Simulation summary

- wolframite-type ScTaO4 (P2/c), gap: HSE06, wavelength: 265, thickness: 500: an independent-particle absorption spectrum (r2SCAN, shifted to HSE06's gap) calculated height of the onset of absorption above the band gap 0.06 eV, refractive index at 265 nm 2.38, birefringence at 265 nm 0.135
- trigonal Ba1 Ca2 Mg1 O8 Si2 (P-3), gap: HSE06, wavelength: 193, thickness: 500: an independent-particle absorption spectrum (r2SCAN, shifted to HSE06's gap) calculated height of the onset of absorption above the band gap 0.17 eV, refractive index at 193 nm 2.01, birefringence at 193 nm 0.039
- alpha-LiAlO<sub>2</sub> (R-3m), gap: G0W0, wavelength: 150, thickness: 500: an independent-particle absorption spectrum (r2SCAN, shifted to G0W0's gap) calculated height of the onset of absorption above the band gap 0.11 eV, refractive index at 150 nm 1.80, birefringence at 150 nm 0.026; vs observed: LiAlO2 (phase not stated): refractive index 1.624 (at 589 nm, in the basal plane)
- cubic Hg3 S4 Zn1 (P-43m), gap: HSE06, wavelength: 589, thickness: 500: an independent-particle absorption spectrum (r2SCAN+rVV10, shifted to HSE06's gap) calculated height of the onset of absorption above the band gap 0.01 eV, refractive index at 589 nm 2.80, birefringence at 589 nm 0.000
- GaAlSb2 (R3m), gap: own, wavelength: 589, thickness: 500: r2SCAN calculated height of the onset of absorption above the band gap 0.10 eV, calculated Kane energy of the transition across the least direct gap 8.44 eV, refractive index at 589 nm 4.17, birefringence at 589 nm 0.028
- scheelite-type BaMoO<sub>4</sub>, gap: HSE06, wavelength: 589, thickness: 500: an independent-particle absorption spectrum (r2SCAN+U, shifted to HSE06's gap) calculated height of the onset of absorption above the band gap 0.10 eV, refractive index at 589 nm 1.98, birefringence at 589 nm 0.032
- monoclinic Mg1 Te3 Zn2 (Cc), gap: HSE06, wavelength: 365, thickness: 500: an independent-particle absorption spectrum (r2SCAN, shifted to HSE06's gap) calculated height of the onset of absorption above the band gap 0.04 eV, refractive index at 365 nm 3.52, birefringence at 365 nm 0.105
- triclinic Li4 O7 P2 (P-1), gap: G0W0, wavelength: 150, thickness: 500: an independent-particle absorption spectrum (r2SCAN, shifted to G0W0's gap) calculated height of the onset of absorption above the band gap 0.76 eV, refractive index at 150 nm 1.61, birefringence at 150 nm 0.014
- tetragonal Ba2 Br2 F1 H1 (P4/nmm), gap: HSE06, wavelength: 589, thickness: 500: an independent-particle absorption spectrum (r2SCAN, shifted to HSE06's gap) calculated height of the onset of absorption above the band gap 0.59 eV, refractive index at 589 nm 1.86, birefringence at 589 nm 0.010